[HSE06 on r2SCAN geometries] amorphous InGaZnO₄, O atom (bonded to 2 In and 1 Ga; 2.86 Å from the defect) at an O vacancy holding one H (charge +1; as H on metal; the missing O was bonded to 2 Ga and 1 Zn; nearest metals Ga at 1.8 Å, Zn at 2.0 Å, Ga at 2.8 Å, In at 2.9 Å and In at 3.4 Å) (remark: such values missed their lab check; a learned potential made the glass; includes a lasting rearrangement of the glass): ¹⁷O C_Q = 5.46 MHz